Calculated properties

Q: What does r2SCAN+D3(BJ) give for LaTeF in P-6m2?
A: The formation enthalpy is -3.09 eV/atom.

Task: estimate the PET-OMat-S (machine-learned potential) result for CoCuSn4 in P4/mmm.
Answer: elastic tensor component C44 19.50 GPa, polycrystalline Poisson's ratio ν (Hill average) 0.333, aggregate compressional wave velocity V_P 3.473 km/s, transverse sound velocity v_t of the polycrystalline aggregate 1.740 km/s and elastic-constant Debye temperature T_D 209.8 K